DFT results

With r2SCAN meta-GGA, we obtain for YZn(PO4)(SO4) [I-4m2] a mass density of 4.19 g/cm^3, a formation energy ΔE_cp relative to the most competing phases of 82 meV per atom and a cohesive energy per atom of 5.24 eV atom⁻¹.